atomic Cl on Cl-precovered Rh(211) (3.7 Cl/nm²), 1.07 nm² surface supercell / optB88-vdW//rev-vdW-DF2 (remark: the same calculation in rev-vdW-DF2 missed its lab check on clean surfaces) / adsorption energy (negative if bound) -3.31 eV / change in adsorption energy from the clean surface (positive if weaker) 0.53 eV
ferroelectric orthorhombic (Pca2_1) Hf₀.₅Zr₀.₅O₂(001) sandwiched between short-circuited Si-terminated CoSi₂(001) electrodes, 12-cation-layer single-domain film, chemically ordered alloy, fluorite-type CoSi₂ electrodes strained to match it, atomically abrupt interfaces, cubic fluorite as the polarization reference / PBEsol on r2SCAN+rVV10 geometries (remark: the same calculation in HSE06 missed its lab check; the electrode is strained by up to 5.1%) / electron barrier (interface that the polarization points away from) 1.28 eV / electron barrier (interface that the polarization points toward) 1.28 eV / hole barrier (interface that the polarization points away from) 2.73 eV / hole barrier (interface that the polarization points toward) 2.74 eV
product complex of the gas-phase silylation Ru(EtCp)2 + SiH4 → Ru(EtCp)(SiH3) + EtCpH, singlet; EtCpH: 1-ethylcyclopentadiene / PBE0-D3(BJ)//ωB97X-D3(BJ) (remark: not checked against measurements) / enthalpy at 298 K relative to the separated reactants 30.8 kJ/mol
reaction Ti(N(CH3)2)Cl* → Ti(N(CH3)2)* + Cl* on Al-terminated Al3Ti(110) / harmonic transition-state theory on rev-vdW-DF2 (remark: this method missed its lab check on barriers; the program warned about an electronic state) / log10 of the forward rate constant in s⁻¹ (200 °C) 2.7 / log10 of the forward rate constant in s⁻¹ (300 °C) 4.4 / log10 of the forward rate constant in s⁻¹ (400 °C) 5.6 / log10 of the backward rate constant in s⁻¹ (300 °C, per site at unit coverages) 12.8
hydroxylated (0001) slab of wurtzite ZnO (bridging OH: 5.6 nm⁻²), O atom (in C2F3O2; bonded to C, and to Zn of the surface; one of 2 alike) of the adsorbed product of the step OH* + CF3COOH → O2CCF3* + H2O, surface concentration Γ = 0.92 nm⁻² / PBEsol ΔSCF on r2SCAN+rVV10 geometries (remark: its lab check passed, but had no case like this; the slab has an unscreened polarization field; the slab's own field lowers the top's lines by roughly 0.2 eV against the substrate's; the product may have lower forms) / core-level O 1s binding energy (from the vacuum level of the adsorbate-free surface, calibrated to one measured line) 535.68 eV / core-level O 1s binding-energy shift (relative to the substrate's own line) 2.15 eV
the reaction CH2CHCH* + O* → CH2CCH* + OH* on Cu(111) / RPBE//rev-vdW-DF2 (remark: not checked against measurements) / reaction energy (each species adsorbed separately) -0.15 eV
reaction Ir(EtCp)(cod)* + H* → Ir(cod)* + EtCpH* on Ir(111), EtCpH: 1-ethylcyclopentadiene, cod: 1,5-cyclooctadiene / optB88-vdW//rev-vdW-DF2 (remark: this method puts whole depositions too far uphill) / reaction energy (each species adsorbed separately) -2.37 eV
pristine ruthenium (0001) substrate, N atom (bonded to 2 H, and to 2 Ru of the surface) of intact adsorbed NH2, surface concentration Γ = 0.99 nm⁻² / r2SCAN+rVV10 / bond length N-H 1.02 Å / bond length N-Ru (to the surface) 2.11 Å / height above the adsorbate-free surface's top heavy atom 1.7 Å
the gas-phase dissociative electron attachment e⁻ + Htriaz → (CH3)2CHNHNNC(CH3)2⁻ + H, parent molecule: 1,3-diisopropyltriazene / r2SCAN-D4//ωB97X-D3(BJ) (remark: not checked against measurements) / thermochemical threshold energy at 0 K 2.56 eV
wurtzite AlN co-doped with Zn (8.33% of cation sites) and V (4.17% of cation sites), zero external stress, random alloy modelled by one Al₄₂Zn₄V₂N₄₈ SQS, no domain walls / r2SCAN+rVV10 (remark: not checked against measurements) / elastic constant C11 381 GPa / elastic constant C12 139 GPa / elastic constant C13 111 GPa / elastic constant C33 360 GPa / elastic constant C44 111 GPa
c-BN, Cu on B's site, with the pure elements as reservoirs / HSE06 (remark: not checked against measurements) / formation energy with Fermi level in mid gap 7.75 eV / most stable charge with Fermi level in mid gap -1 e / formation energy with Fermi level at valence band top (charge +1) 8.01 eV / formation energy with Fermi level at valence band top (charge 0) 8.77 eV / formation energy with Fermi level at valence band top (charge -1) 10.65 eV / formation energy with Fermi level at valence band top (charge -2) 14.38 eV
Gd-doped tetragonal (P42/nmc) HfO₂ with Gd on 6.25% of cation sites and compensating vacancies on 1.56% of O sites, polar-phase (001) in-plane lattice, ε∥ = +1%, this phase in its lowest-energy epitaxial orientation, single quasirandom Hf₃₀Gd₂O₆₃ supercell / PBEsol (remark: the same calculation in r2SCAN+rVV10 missed its lab check; the tetragonal cell is distorted, and is tetragonal only on average) / mean static permittivity (at fixed strain) 17.4 / static permittivity normal to the film (at fixed strain, with its fourfold axis in the film's plane) 19.7 / lowest principal static permittivity (at fixed strain) 13.9 / middle principal static permittivity (at fixed strain) 18.3 / highest principal static permittivity (at fixed strain) 20.2
NO on clean C54-TiSi₂(001), adsorbed without dissociation, 0.64/nm² / RPBE (remark: not checked against measurements; the thin slab distorts; the surface is metastable, as it has a lower form; at best metastable, as a reacted form is lower in r2SCAN+rVV10) / adsorption energy (negative if bound) -3.00 eV
gaseous Cu(dmap), name: (1-dimethylamino-2-propoxo)copper / ωB97M-V//ωB97X-D3(BJ) (remark: not checked against measurements) / adiabatic ionization energy 7.05 eV / vertical electron affinity 0.09 eV / adiabatic electron affinity 0.37 eV / anion vertical detachment energy 0.64 eV
solid Si6Cl12 (SMILES Cl[Si]1(Cl)[Si](Cl)(Cl)[Si](Cl)(Cl)[Si](Cl)(Cl)[Si](Cl)(Cl)[Si]1(Cl)Cl), molecular crystal, space group C2/c, 2 formula units per primitive cell / rev-vdW-DF2 (remark: this method missed its lab check on differences between like compounds; this functional's sublimation energies depend on the pseudopotentials) / static sublimation energy (no vibrations) 112.4 kJ/mol / sublimation enthalpy at 298 K 107.5 kJ/mol / energy to separate the crystal into unrelaxed molecules 115.5 kJ/mol / energy change of a free molecule on relaxing from its shape in the crystal -3.1 kJ/mol
a-Si₃N₄ with 4.3 F/nm² and 4.3 NH/nm², butanethiol adsorbed, 1.16 nm² surface unit cell / transition-state theory on HSE06-D3(BJ)//r2SCAN+rVV10 (remark: not checked against measurements; one patch of a glass that a learned potential made; the slab has a lower form) / Arrhenius activation energy of molecular desorption (250 °C) 0.68 eV / log10 of the rate constant of molecular desorption in s⁻¹ (150 °C) 8.6 / log10 of the rate constant of molecular desorption in s⁻¹ (250 °C) 10.2 / log10 of the rate constant of molecular desorption in s⁻¹ (350 °C) 11.2 / log10 of the rate constant of molecular desorption in s⁻¹ (450 °C) 11.9
the gas-phase dissociative ionization e⁻ + YMe → Y⁺ + CH3 + 2 e⁻ / r2SCAN-D4//ωB97X-D3(BJ) (remark: not checked against measurements; a ground state's spin is unsure) / thermochemical threshold energy at 0 K 8.64 eV
GaF₃ (011̄2) facet at its site of sixfold coordination, reaction GaCl2* + F* → Ga vacancy + GaFCl2(g) at a top Ga atom (originally bonded to 6 F), surface unit cell of 2.01 nm² / RPBE//r2SCAN+rVV10 (remark: not checked against measurements; a state may be metastable) / desorption energy of the etch product 0.92 eV
gaseous CH4, name: methane / r2SCAN-D4//ωB97X-D3(BJ) / adiabatic ionization energy 12.32 eV
*AlH₂F → *AlHF + *H on the Al/Rh-terminated RhAl(110) facet / harmonic transition-state theory on RPBE//rev-vdW-DF2 / log10 of the forward rate constant in s⁻¹ (200 °C) 12.9 / log10 of the forward rate constant in s⁻¹ (300 °C) 12.9 / log10 of the forward rate constant in s⁻¹ (400 °C) 12.9 / log10 of the reaction probability per collision from the gas (300 °C) 0.0
reaction star-C4* → CCC* + C* on Al/Sc-terminated Al3Sc(111), star-C4: three bare carbon atoms around a fourth / optB88-vdW//rev-vdW-DF2 (remark: the same calculation in rev-vdW-DF2 missed its lab check) / activation barrier from the adsorbed reactant 1.83 eV
(Ga + Ta)-doped rutile TiO₂ (8-f.u. cell, Ti sites substituted with 3 Ga and 3 Ta), one quasi-random cell, stress-free, space group Imm2, the ideal rutile cell's axes a ≤ b, single domain at 0 K and fixed strain / LDA (remark: the same calculation in r2SCAN+rVV10 missed its lab check; undoped rutile TiO2 comes out much too soft) / permittivity between fields of ±1 MV/cm (along b) 50.6 / polarization induced by 1 MV/cm (along b) 4.39 μC/cm² / energy density stored at 1 MV/cm (along b) 2.18 J/cm³
monoclinic HfO₂ (space group P2₁/c, #14), F_O-Hᵢ associate, -2 charge state, on the oxygen site with 4 hafnium neighbors between 2.14 and 2.25 Å / r2SCAN / Bader charge of O (one atom 2.8 Å from the defect's centre, the lower in value of 2 sorts there) -1.35 e / Bader charge of O (one atom 2.8 Å from the defect's centre, the higher in value of 2 sorts there) -1.28 e / Bader charge of O (one atom 2.9 Å from the defect's centre) -1.30 e / Bader charge of O (one atom 3.2 Å from the defect's centre) -1.29 e / Bader charge of O (mean over 2 atoms 3.3 Å from the defect's centre, the lower in value of 2 sorts there) -1.36 e / Bader charge of O (one atom 3.3 Å from the defect's centre, the higher in value of 2 sorts there) -1.29 e
the gas-phase reaction Sc(OSiMe3)3 → Sc(OSiMe3)2 + OSiMe3 / ωB97M-V//PBE0-D3(BJ) (remark: not checked against measurements) / bond dissociation enthalpy at 298 K 550.9 kJ/mol / Gibbs energy of reaction at 298 K and 1 bar 504 kJ/mol / Gibbs energy of reaction at 500 K and 1 bar 469 kJ/mol / Gibbs energy of reaction at 700 K and 1 bar 434 kJ/mol